Crystal, Space group, Functional, Remark, Result
Sc2MnRh3, P-3m1, PBEsol, -, net magnetic moment μ 0.75 Bohr magnetons per atom
Bi2Se5, C2/m, BEEF-vdW, doubtful: it includes the strain energy of another functional's geometry, ΔHf -0.09 eV/atom